Calculated properties

Calculations on Cr diffusion along the (10-12)[1-210] symmetric tilt grain boundary in hcp Ru with PBEsol (remark: the same calculation in r2SCAN missed its lab check) yield a Q = E_f + Em along [1-210] (E_f = 0 if no defect must form) of 3.90 eV and a Q = E_f + Em along [10-1-1] (E_f = 0 if no defect must form) of 4.35 eV.
With r2SCAN, we obtain for N diffusion along the Σ9 (221)[1-10] STGB in fcc Ir (remark: this method missed its lab check) a Q = E_f + Em along [1-10] (E_f = 0 if no defect must form) of 0.69 eV, a Q = E_f + Em along [11-4] (E_f = 0 if no defect must form) of 1.87 eV, a change in diffusion activation energy from bulk to boundary (direction of lowest activation energy) of -1.57 eV and a segregation-corrected activation energy difference, Qgb + E_seg − Q_bulk (easiest direction) of -2.71 eV.
Calculations on Ga grain-boundary diffusion in fcc Rh along the Σ5 (310)[001] symmetric tilt boundary with r2SCAN (remark: this method missed its lab check) yield a Q = E_f + Em along [1-30] (E_f = 0 if no defect must form) of 1.59 eV.